Calculated properties

RPBE gives a lone copper adatom on a pseudomorphic Pd monolayer film on W(110) (remark: not checked against measurements; the added element's arrangement is assumed) a hopping diffusion barrier in the easiest direction of 0.209 eV.
PBEsol gives a single Nb adatom on one layer of pseudomorphic Nb on Mo(110) (remark: not checked against measurements; the added element's arrangement is assumed) a hopping diffusion barrier in the easiest direction of 0.243 eV.
RPBE gives a single Ru adatom on Cu(111) with a quarter monolayer of I (remark: not checked against measurements; the adatom is metastable, as it's lower once it enters or rearranges the surface; functionals disagree on its spin; the added element's arrangement is assumed) a hopping diffusion barrier in the easiest direction of 0.101 eV.
r²SCAN+rVV10 gives a lone molybdenum adatom on a pseudomorphic Cu monolayer film on Ir(111) (remark: not checked against measurements; the adatom is metastable, as it's lower once it enters or rearranges the surface; it may sink or react before it hops; it's partly embedded in the top layer; the added element's arrangement is assumed) a hopping diffusion barrier in the easiest direction of 0.786 eV and a barrier for exchange with a surface atom of 0.216 eV.
RPBE gives an individual Cu atom on the (111) surface of Pt (remark: the same calculation in r2SCAN+rVV10 missed its lab check on barriers) a hopping diffusion barrier in the easiest direction of 0.165 eV.
rev-vdW-DF2 gives an Ir monomer on bare TiC(100) (remark: the same calculation in r2SCAN+rVV10 missed its lab check on barriers) a hopping diffusion barrier in the easiest direction of 0.276 eV.
r²SCAN+rVV10 gives a single W adatom on Al-substituted Ru(0001) (Al in 1/4 of the top layer) (remark: not checked against measurements; the slab's magnetism may be an artefact; the added element's arrangement is assumed) a hopping diffusion barrier in the easiest direction of 1.597 eV.
rev-vdW-DF2 gives one aluminum atom adsorbed on the bare (001) face of β-phase Mo2N (remark: the same calculation in r2SCAN+rVV10 missed its lab check on barriers) a hopping diffusion barrier in the easiest direction of 0.819 eV.
PBEsol predicts that a single Cu adatom on Ta(100) (remark: the same calculation in r2SCAN+rVV10 missed its lab check on barriers) has a hopping diffusion barrier in the easiest direction of 0.752 eV.
r²SCAN+rVV10 gives a single Co adatom on Co(0001) under 3% of biaxial tension (remark: not checked against measurements) a hopping diffusion barrier in the easiest direction of 0.056 eV.
RPBE gives an individual Co atom on the (0001) surface of Ti (remark: the same calculation in r2SCAN+rVV10 missed its lab check on barriers; functionals disagree on its spin) a hopping diffusion barrier in the easiest direction of 0.222 eV.
RPBE predicts that a single adsorbed Rh atom on Rh(111) surface-alloyed with In to 25% of the top layer (remark: not checked against measurements; the added element's arrangement is assumed) has a hopping diffusion barrier in the easiest direction of 0.574 eV.